formula & symmetry & method & result \\
\hline
CoGe$_{2}$ & Fm-3m, #225 & r²SCAN & net transport spin polarization along the majority-spin direction 0.00 %; minimum plasma frequency over all directions 5.73 eV; maximum plasma frequency over all directions 5.73 eV; resistivity × mean free path (ρλ) 10.1 10⁻¹⁶ Ω m²; resistivity–mean free path product along the most favorable axis 10.1 10⁻¹⁶ Ω m²; highest ρλ among the transport axes 10.1 10⁻¹⁶ Ω m² \\
HfPtSb & F-43m & r²SCAN+rVV10 & net transport spin polarization along the majority-spin direction 0.00 %; v$_{F}$ (rms) 3.99 10⁵ m/s; minimum plasma frequency over all directions 4.07 eV; resistivity × mean free path (ρλ) 12.6 10⁻¹⁶ Ω m²; resistivity–mean free path product along the most favorable axis 12.6 10⁻¹⁶ Ω m²; highest ρλ among the transport axes 12.6 10⁻¹⁶ Ω m² \\